Task: estimate the r2SCAN+rVV10 result for Fe_4 cluster on α-cristobalite SiO₂(101) with 4.9 single silanols per nm² (unreacted with the surface) (remark: this method missed its lab check; may include a change of the surface itself; rests on an intact structure that is metastable against reacting with the surface).
Answer: E(heaped or upright) − E(flat-lying) -0.57 eV